Within vdW-DF-cx, the HfNi6Ge6 (10-11) surface (P6/mmm, No. 191) (11.4 Å slab) is found to have a density of states within about 0.2 eV of the Fermi energy of 0.751 states/eV per atom.

Fe2PtNi (I-4m2) was studied in vdW-DF2, where its density of states within about 0.2 eV of the Fermi energy equals 0.892 states/eV per atom, its Fermi velocity averaged over the Fermi surface equals 3.004 10⁵ m/s, its spin polarization near E_F equals -65.68 % and its largest local spin magnetic moment μ_spin equals 2.737 Bohr magnetons.

Within r²SCAN, Cu8GaSiGe (Imm2, No. 44) is found to have a density of states within about 0.4 eV of the Fermi energy of 0.261 states/eV per atom and a mixing energy relative to Cu8GaGe2 and Cu8GaSi2 in the Immm structure of -0.125 meV atom⁻¹.

Within r²SCAN, the (110) surface of AgCuAu2Sn2 (Cmme) (5.3 Å film) is found to have a surface energy of 0.6 J/m^2.

LaSc5Al4 (P4/mmm) was studied in GGA-PBEsol, where its E_f equals -0.4 eV/atom.

N on the O site (NO) (site 2 of 2) in Ca3RuO6 (R-3, No. 148) (1 out of 24) was studied in GGA-PBEsol, where its net spin magnetic moment per cell equals 7 Bohr magnetons and its largest local spin magnetic moment μ_spin equals 1.123 Bohr magnetons.

Within r²SCAN, vanadium on the Ti site (next to 8 Al, 1 Ta and 3 Ti) in Ti5TaAl6 (Cmmm, No. 65) (1 out of 15) is found to have a substitutional energy of 0.4 eV.

Li4V4Os4SnPb3 (P-43m, No. 215) was studied in GGA-PBEsol (remark: doubtful: the gap is so narrow that the bands may be crossed or inverted), where its calculated VBM–CBM gap equals 0.1 eV.

Within HISS, Cd on the Cu site (CdCu) in Y4RuCu2Zn (R-3m, No. 166) (1 out of 8) is found to have a density of states within about 0.4 eV of the Fermi energy of 0.512 states/eV per atom.

Within HSE, the La3Bi7 (100) surface (Cmmm, No. 65) (9.7 Å slab) (remark: doubtful: it includes the strain energy of another functional's geometry) is found to have a surface energy of 0.4 J/m^2.

Within GGA-PBEsol, a film, in (11-20) orientation, of CeAgGe (with a thickness of about 9 Å) (remark: doubtful) is found to have a magnetic moment per atom of 0.3 μ_B/atom.

ordered Sr0.5Ca0.5TiF6 (R-3m, No. 166) was studied in optB88-vdW (remark: doubtful: it includes the strain energy of another functional's geometry), where its E_f equals -3.8 eV/atom.

Sc4RuZnGa2 (R-3m, No. 166) was studied in HSE (remark: doubtful: it includes the strain energy of another functional's geometry), where its E_f equals -0.7 eV/atom.

FeMnPtPd2Ni3 (Pm, No. 6) was studied in rMS-RPBEl, where its magnetic moment per atom equals 1.3 μ_B/atom.

Al on the Zn site (AlZn) (site 6 of 7) in ordered Cd0.125Zn0.875Te (Cm, No. 8) (1 out of 21) was studied in GGA-PBEsol (remark: doubtful), where its substitutional energy equals 1.1 eV.

Within rMS-RPBEl, Se on the O site (SeO) (site 1 of 2) in MgY2HfO6 (R3, No. 146) (1 out of 24) (remark: doubtful: it includes the strain energy of another functional's geometry) is found to have a substitutional energy of 5.1 eV.

Sc2RhGeSi (C2/m, No. 12) was studied in GGA-PBEsol, where its density of states within about 0.4 eV of the Fermi energy equals 0.575 states/eV per atom.

the VGeO4 (110) surface (I4_1md, No. 109) (8.9 Å slab) was studied in LDA+U (remark: doubtful: it includes the strain energy of another functional's geometry), where its surface energy equals 1.6 J/m^2.

Within r²SCAN, the Ga2SnTe (110) surface (I-42d, No. 122) (6.5 Å slab) (remark: doubtful: the gap is so narrow that the bands may be crossed or inverted) is found to have a calculated VBM–CBM gap of 0.0 eV.

O on the F site (OF) (site 2 of 2) in Ag2MnF6 (C2/m, No. 12) (16.7% O substitution) was studied in PBE0 (remark: doubtful), where its calculated max. energy gap near E_F equals 1.760 eV and its calculated HOMO-LUMO energy gap ΔE_HL equals 1.760 eV.

Within BLYP, a neutral Ru vacancy (14-fold site) in Ru6GeSi5 (Pmmm) (24-atom cell) is found to have a density of states within about 0.4 eV of the Fermi energy of 0.285 states/eV per atom.

Within PBEsol+D3, P substituting for O (next to 1 Al) in Ca3Al2O6 (I4/mmm) (1 in 30) (remark: doubtful: it includes the strain energy of another functional's geometry) is found to have a substitutional energy of 7.4 eV.

In on the Sn site (InSn) in MgAg2SnSe4 (I-42m, No. 121) (1 out of 4) was studied in r²SCAN, where its a equals 5.929 Å, its c-axis length equals 12.44 Å, its mean dopant-site bond length (CN = 4) equals 2.595 Å and its ΔV/V (per-atom volumes) equals -0.320 %.

Zr2TiS3Se3 (Cm, No. 8) was studied in rVV10 (remark: without LO-TO splitting), where its maximum zone-center phonon frequency (no LO-TO splitting) equals 319 1/cm.